formula; symmetry; theory; remark; formation energy from the elements [eV atom⁻¹]; experimental value
Mg-Ni-Al compound MgNi₂Al; P4/mmm; HSE06 hybrid DFT; -; -0.50; -
Hf-Ta-Nb compound HfTaNb; Imma; r²SCAN+SOC; -; 0.06; -
LiSc3Pd4; Im-3m; PET-OMAD-S (machine-learned potential); -; -0.79; -
Hf2MoRu; P4/mmm; SevenNet-l3i5 (machine-learned potential); -; -0.49; -
ordered Cs₁.₅Rb₀.₅LiP; Pm; r2SCAN meta-GGA; -; -0.48; -
Zr-Au-Ag compound ZrAuAg₂; I4̄m2; HSE06 hybrid DFT; doubtful: it includes the strain energy of another functional's geometry; -0.19; -
AlPSiS; P3m1; r²SCAN+D3(BJ); -; -0.62; -
Zr-Nb-Mo-Pd compound ZrNbMoPd; F4̄3m; MACE-MPA-0 (machine-learned potential); -; -0.21; -
Zr-Pt-Ga compound ZrPtGa; P6₃/mmc; DFT (PBEsol); -; -0.96; -
CSi5; C2/m; optB88-vdW; -; 0.15; -
BeAg2SiTe4; I-4; DFT (PBEsol); -; -0.11; -
AlGa₂IrSc₃Ge₂; Amm2; MS-B86bl; -; -0.85; -
In2Al3P5; I-4m2; r2SCAN meta-GGA; -; -0.58; -
tantalum niobium silicide (TaNbSi); Fmmm; r²SCAN+SOC; -; -0.63; -
Cu-Al compound Cu₃Al; I4/mmm; r2SCAN meta-GGA; -; -0.20; Cu3Al (phase not stated): formation enthalpy = -16.8 kcal/mol (298 K)
ordered In₀.₂Ga₀.₄Al₀.₄P; Imm2; PET-OMAD-S (machine-learned potential); -; -0.42; -